Calculated properties

amorphous SiO2 film surface with an areal OH density of 4.1/nm², tetrakis(dimethylamido)hafnium adsorbed on a full inhibitor layer of CF3COOH (bound by CF3COOH + OH* → C2O2F3* + H2O; 3.4 per nm²), less one molecule per cell,, 10 Pa gas pressure, 1.45 nm² cell | transition-state theory on optB88-vdW//r²SCAN+rVV10 (remark: not checked against measurements; one patch of a glass that a learned potential made; the slab has a lower form; with estimated vibrations) | log10(equilibrium coverage) of the molecularly adsorbed species at 250 °C, as a fraction of sites and with reactions neglected: -6.5